Computed values

1. Al$_{6}$As$_{2}$N$_{3}$P (Cm): PBE+D3(BJ) (remark: doubtful: it includes the strain energy of another functional's geometry) formation energy -0.67 eV per atom
2. S$_{2}$Ta, two-dimensional crystal: LDA (remark: without LO-TO splitting) highest zone-center phonon frequency 398 cm⁻¹
3. O$_{6}$V$_{2}$Zn (C2), uniaxial [001] strain of +1.5%, laterally clamped: PBEsol mean electron effective mass 3.15 electron masses
4. ordered Ga$_{0.5}$Al$_{0.5}$As$_{0.5}$Sb$_{0.5}$ (Pm): PBEsol volume 25.9 Å³ per atom
5. ordered Hf$_{0.5}$Zr$_{0.5}$Se$_{2}$ (P-3m1), +2.4% shear deformation between [1-100] and [11-20]: LDA calculated band gap 0.00 eV
6. ordered InGa$_{0.5}$Al$_{0.5}$O$_{3}$ (Cm): PBEsol formation energy -2.08 eV per atom
7. ordered CsGeCl$_{1.5}$Br$_{1.5}$ (Cm): PET-OMAD-S (machine-learned potential) formation energy -1.32 eV per atom
8. MgSn5O6 (P4mm), +1.5% biaxial strain in the (001) plane, other dimensions held: r2SCAN+rVV10 calculated band gap 0.82 eV